Calculated properties

crystal & case & theory & remark & result \\
\hline
amorphous In-Ga-Zn oxide (In:Ga:Zn = 5:1:3) & O atom (bonded to 1 In and 3 Zn; 3.84 Å from the defect) at an O vacancy holding one H (charge -1; as H on metal; the missing O was bonded to 3 In and 1 Zn; nearest metals In at 2.0 Å, In at 2.0 Å, Zn at 2.3 Å, In at 2.5 Å and In at 3.7 Å) & HSE06 on r2SCAN geometries & such values missed their lab check; a learned potential made the glass; it may ionize in a larger cell; metals trap two of the electrons, and in HSE06 such forms are almost never as stable as charge +1 & oxygen-17 quadrupolar coupling C_Q -1.74 MHz \\
amorphous SiOCN with 11% H (modelled as Si40O40N18C10H14) & reaction Si-C + H2S → Si-SH + H-C of one molecule with one Si-C bond, at one 1.86 Å bond picked as typical, with the attacked Si bonded to 2 O, 1 N and 1 C, and the leaving C to 2 H and 2 Si at angles of 109°, 110° and 112° to the bond & r2SCAN on r2SCAN+rVV10 geometries & not checked against measurements; the glass is a bond-switching model & reactant complex energy with respect to the isolated molecule and the empty glass -0.32 eV \\
one F atom on free-standing single-layer 1H-MoS$_2$ with an opposite-face S divacancy of minimal separation & at the landing position & r2SCAN+rVV10 & - & harmonic wavenumber ν̃ of the highest-frequency guest mode (rigid membrane) 396 cm^-1; 2nd highest harmonic normal-mode frequency of the guest with all host atoms fixed 342 cm^-1; harmonic frequency of the adsorbate's 3rd highest mode (substrate held fixed) 318 cm^-1 \\
alpha-cristobalite SiO$_2$ (101) surface carrying 4.9 × 10¹⁴ single silanols/cm² & band of the O-H stretch of weakly hydrogen-bonded OH bonded to Si (mixed with the O-H stretch of OH bonded to Si; the higher in wavenumber of 2 such; one mode per cell) at the reacting site after the step O-SiMe3* + AlMe3 → O-AlMe2* + SiMe4 (earlier: SiMe3(NMe2) binds at O-H and loses NMe2 as HNMe2), simulation cell of 1.6 nm² & r2SCAN+rVV10 & such values missed their lab check in r2SCAN+rVV10; the product may have lower forms; rough for a hydrogen-bonded group & anharmonic frequency (Morse estimate) 3587 cm^-1 \\